Calculated properties

| crystal | space group | system | theory | remark | result |
|---|---|---|---|---|---|
| the gas-phase dissociation PtBr2(CO) → PtBr(CO) + Br | - | - | r²SCAN-D4//ωB97X-D3(BJ) | not checked against measurements; includes a large, rough spin-orbit shift | bond dissociation energy at 0 K 2.47 eV |
| monoclinic HfZrO₄ (hafnium zirconate) | Pc | V_O, polar orthorhombic phase, Hf and Zr in alternate (001) planes, charge +1, spin 1/2, on the O site with 1 Hf and 2 Zr at a mean 2.11 Å, about C1 symmetry, nucleus: Zr with 6 O at 2.01 to 2.25 Å, 3.94 Å from the atom with the most spin | HSE06 | the isotropic part lacks core polarization | ⁹¹Zr dipolar hyperfine term T (A∥ = a_iso + 2T) -8.40 MHz |
| orthorhombic Pd₃Si | Pnma | - | rev-vdW-DF2 | not checked against measurements; counts from a falsely ferromagnetic state of an element | Gibbs free energy of formation at 200 °C (harmonic approximation) -0.593 eV atom⁻¹; Gibbs free energy of formation at 300 °C (harmonic approximation) -0.595 eV atom⁻¹; Gibbs free energy of formation at 400 °C (harmonic approximation) -0.597 eV atom⁻¹ |
| In-Ga-Zn oxide (amorphous, 5:1:3 metal atomic ratio) | - | Zn atom (bonded to 4 O at 1.96 to 2.05 Å), defect-free, quenched sample 4 | LAK on r²SCAN geometries | such values missed their lab check; a learned potential made the glass | ⁶⁷Zn quadrupolar coupling constant C_Q -7.5 MHz |